First-principles data

*CH3N → *CH3 + *N on t-MoSi2(112) (tetragonal phase, Si-terminated) by optB88-vdW//rev-vdW-DF2 (remark: not checked against measurements; the surface itself rearranges) -> ΔE_rxn (species adsorbed separately) -0.75 eV
H atom transfer from adsorbed CH3CH2C to the Si-terminated C54-TiSi2(111) surface, leaving CH3CHC* by rev-vdW-DF2 (remark: not checked against measurements) -> ΔE_rxn (species adsorbed separately) 0.14 eV
the reaction CH3NC* + O* → CH2NC* + OH* on W(110) by optB88-vdW//rev-vdW-DF2 (remark: not checked against measurements) -> ΔE_rxn (species adsorbed separately) 1.34 eV
step in which adsorbed TaI5 and adsorbed SiCl3 react to give adsorbed TaI4 and adsorbed SiCl3I on Si-terminated TaSi2(10-12) by optB88-vdW//rev-vdW-DF2 (remark: this method puts whole depositions too far uphill) -> ΔE_rxn (species adsorbed separately) 0.07 eV
clean molybdenum (110) surface, reaction SiH3(NiPr2) → SiH2(NiPr2)* + H* (SiH3(NiPr2) = (diisopropylamino)silane) at a full inhibitor layer of butanethiol (bound by BuSH → C4H9S* + ½ H2; 5.9 per nm²), less one molecule per cell,, cell footprint 1.54 nm² by rev-vdW-DF2//r2SCAN+rVV10 (remark: not checked against measurements; other bonds change too) -> reaction energy with the products still adsorbed, referenced to the separated reactants -0.26 eV
*WCl2 → *WCl + *Cl on t-WSi2(112) (tetragonal phase, Si-terminated) by r2SCAN+rVV10//rev-vdW-DF2 (remark: this method puts whole depositions too far uphill) -> ΔE_rxn (species adsorbed separately) -0.39 eV
formation of surface-bound C6H6 and O from adsorbed cyclo[CH(O)CHCHCHCHCH] on Ru(10-11) by RPBE//rev-vdW-DF2 (remark: not checked against measurements) -> ΔE_rxn (species adsorbed separately) -1.16 eV
amorphous HfO2 with 6.7 OH per nm², reaction O-[C3H9Si]* + Hf(MeCp)2Me(OMe) → O-Hf(MeCp)2(OMe)* + [C3H9Si]Me (Hf(MeCp)2Me(OMe) = methoxo(methyl)bis(methylcyclopentadienyl)hafnium) at a full inhibitor layer of (dimethylamino)trimethylsilane (bound by SiMe3(NMe2) + H* → SiC3H9* + C2H7N; 2.5 per nm²), less one molecule per cell,, 1.19 nm² cell by ωB97M-V//r2SCAN+rVV10 (remark: not checked against measurements; one patch of a glass that a learned potential made) -> reaction energy with the products still adsorbed, referenced to the separated reactants -1.63 eV, E(separated products) − E(separated reactants) -0.96 eV